DFT results

| formula | space group | functional | remark | result |
|---|---|---|---|---|
| trigonal TiMoS2Te2 | No. 156 | rev-vdW-DF2 | - | energy of formation -0.78 eV/atom |
| trigonal Pb3Bi2 | No. 164 | RPBE | doubtful | density of states within about 0.2 eV of the Fermi level 0.390 states/eV per atom |